HISS + transition-state theory with r2SCAN prefactors run on interstitial F in amorphous InGaZnO4 (cooled at 270 K/ps), mean over sites (remark: a learned potential made the glass; not checked against measurements; a lower hop is often missed; one hop doesn't show how mobile it is) finished: log10 k_hop for F relocating by its lowest-barrier hop, k in s⁻¹, q = -1, 100 °C = -0.5, log10 k_hop for F relocating by its lowest-barrier hop, k in s⁻¹, q = -1, 250 °C = 3.3, log10 k_hop for F relocating by its lowest-barrier hop, k in s⁻¹, q = -1, 400 °C = 5.5
HSE06 (relaxed in HSE06) + transition-state theory with r2SCAN prefactors run on Cl interstitial in 3:1:1 (In:Ga:Zn) amorphous In-Ga-Zn oxide, mean across sites (remark: a learned potential made the glass; not checked against measurements; a lower hop is often missed; one hop doesn't show how mobile it is) finished: log10 k_hop for Cl relocating by its lowest-barrier hop, k in s⁻¹, q = -1, 100 °C = -0.8, log10 k_hop for Cl relocating by its lowest-barrier hop, k in s⁻¹, q = -1, 250 °C = 3.1, log10 k_hop for Cl relocating by its lowest-barrier hop, k in s⁻¹, q = -1, 400 °C = 5.2
HSE06 + transition-state theory with r2SCAN prefactors run on interstitial oxygen in amorphous indium gallium oxide (In:Ga = 1:1), mean across sites (remark: a learned potential made the glass; not checked against measurements; it may sooner change its charge at some sites; a lower hop is often missed) finished: log10 of the lowest-barrier hop rate per second, charge -2, spare oxide ion moving on, at 100 °C = 1.6, log10 of the lowest-barrier hop rate per second, charge -2, spare oxide ion moving on, at 250 °C = 5.0, log10 of the lowest-barrier hop rate per second, charge -2, spare oxide ion moving on, at 400 °C = 6.8